formula	symmetry	case	functional	remark	substitution energy E_sub [eV]
GaAlN2	C222	Pb substituting for Al, under -0.5% of biaxial strain in the (110) plane ({100} on the underlying cubic axes), 1 in 8	SevenNet-0 (machine-learned potential)	-	5.79
TaMoS₂Se₂	P3m1, No. 156	scandium substitutional on tantalum, 1 of 4 replaced	DFT-LDA	doubtful: it includes the strain energy of another functional's geometry	-0.57
YAlO₃	Imma, No. 74	zirconium substitutional on yttrium, 1 of 8 replaced	r2SCAN meta-GGA	doubtful: it includes the strain energy of another functional's geometry	2.99
ordered Ga₀.₅Al₀.₅P	P4̄m2, No. 115	indium substitutional on aluminum, 1 of 8 replaced	DFT (PBE)	-	0.93